First-principles data

hydroxylated monoclinic ZrO$_2$($\bar{1}$11) facet bearing 4.5 bridging OH groups per square nanometer, MoCl5 adsorbed on a full inhibitor layer of butylphosphonic acid (bound by BuPO3H2 + OH* → PC4H10O3* + H2O; 4.5 per nm²), less one molecule per cell,, 1.33 nm² of surface per supercell by rev-vdW-DF2//r2SCAN+rVV10 (remark: not checked against measurements; the reference layer relaxed to a lower form) -> molecular adsorption energy (negative if bound) -0.63 eV
the reaction cyclo[CH(SiI2)CHCHCHCH]* → (Cp)* + SiI2* on Si-terminated C49-TiSi2(021) (axes a < c < b) by RPBE//rev-vdW-DF2 (remark: not checked against measurements; an adsorbate has partly split) -> energy of reaction with all species adsorbed separately -0.39 eV
the gas-phase reaction CoCp(CO)(py) → CoCp(py) + CO, py: pyridine by a collision-limit estimate on ωB97M-V//PBE0-D3(BJ) (remark: not checked against measurements; a ground state's spin is unsure) -> common logarithm of an upper bound on the high-pressure-limit rate constant in s⁻¹ at 200 °C 6.3, common logarithm of an upper bound on the high-pressure-limit rate constant in s⁻¹ at 300 °C 8.2, common logarithm of an upper bound on the high-pressure-limit rate constant in s⁻¹ at 400 °C 9.5
diamond cubic Si in Fd-3m, interstitial vanadium (V, which isn't a vacancy), net spin 4 μB at charge +1 and 5 μB at charge 0 by HISS (remark: the spin is unsure; this level is far from its measurements; such values missed their lab check) -> relaxation energy in charge state +1, from the equilibrium geometry of charge state 0 0.04 eV, Huang–Rhys S of the final charge state +1 after a vertical transition at the geometry of charge state 0 1.2, effective harmonic phonon energy of the q = +1 potential energy curve in the +1/0 configuration coordinate diagram 32 meV, relaxation energy in charge state 0, from the equilibrium geometry of charge state +1 0.04 eV, Huang–Rhys S of the final charge state 0 after a vertical transition at the geometry of charge state +1 1.2, effective harmonic phonon energy of the q = 0 potential energy curve in the +1/0 configuration coordinate diagram 31 meV